Computed values

According to a mean-field microkinetic model on rev-vdW-DF2 (worse than guessing on published processes), thermal ALD of CoSi2 on Co/Si-terminated CoSi2(110) from CoCp(CO)2, then Si2Cl6, then H2 (doses: 10 Pa for 2 s then 100 Pa for 10 s then 100 Pa for 10 s, with 5 s purges) (remark: this model missed its lab check; the precursor already loosens a ligand as it lands; the model has no sink for the precursor's carbon, so any that stays limits growth; no growth of CoSi2; that may be false, as this functional puts deposition too far uphill) has a net Co growth per cycle at 100 °C of 0.0068 atoms/nm² and a net Si growth per cycle at 100 °C of 0.00 atoms/nm². At the level of a mean-field microkinetic model on RPBE//rev-vdW-DF2 (worse than guessing on published processes), thermal ALD Co on Co(0001), pulse sequence Co(CH2CHCH2)(CO)3 → O2 → CH3OH (doses: 10 Pa for 2 s then 100 Pa for 10 s then 100 Pa for 10 s, with 5 s purges) (remark: this model missed its lab check; the model has no sink for the precursor's carbon, so any that stays limits growth; saturation is unsure, as dense layers rebuild the surface; no growth of Co, with solid Co3O4 favoured; that may be false, as this functional puts deposition too far uphill) shows a net Co growth per cycle at 100 °C of 0.00 atoms/nm².